Computed values

Crystal  Symmetry  Functional  E_form [eV atom⁻¹]
Mo3TeS8  R-3m  r2SCAN+rVV10  -0.47